Calculated properties

monoclinic La₂AuZnAg₂ [Cm] / r²SCAN (remark: doubtful: the cell and its end members may not have kept one structure) / E_mix (ref. La₂AuAg₃ and La₂AuZn₃, both Pmm2): -8.539 meV/atom